[r2SCAN on r2SCAN+rVV10 geometries] pristine Rh(111), surface Rh atom (bonded to 9 Rh, and to N of the adsorbate; 0.1 Å above the adsorbate-free surface's top heavy atom; one of 4 alike) beside the adsorbed product of the step N2H4 → NH2* + NH2* (N2H4 dissociates at its N-N bond), coverage 1.01 per nm² (remark: the product may have lower forms): Rh Bader charge (ground state) = 0.12 e, Bader charge on core-ionised Rh, counting the hole's positive charge = -0.01 e
[r2SCAN+rVV10] Rh (single atom) / free-standing 1L h-BN with one V_N, where it lands from above: Bader partial charge of rhodium = -0.76 e, Hirshfeld atomic spin moment, Rh = 0.00 μB, N↑ − N↓ = 0 μB, shortest Rh–B distance d_min = 1.95 angstrom
[r2SCAN meta-GGA] rhodium interstitial in amorphous TiN, relaxed from the largest voids, mean over sites (remark: a learned potential made the glass): Bader partial charge of rhodium at rest, not at the saddle point = -0.51 e, QTAIM atomic volume of Rh at the equilibrium position = 17.6 Å^3, m_Rh at the local minimum = 0.0 μB, d_NN of Rh at its relaxed site = 2.03 angstrom
[r2SCAN meta-GGA] an extra Rh atom in amorphous InGaZnO4, charge +2, mean over cells (remark: a learned potential made the glass): Bader charge on the rhodium (Rh) atom at the migration transition state = 0.91 e, M_tot (migration transition state) = 1 μB, d_min(Rh–X), X = any atom, migration saddle point = 1.95 angstrom, saddle-point strain energy of the amorphous network during migration = 3.41 eV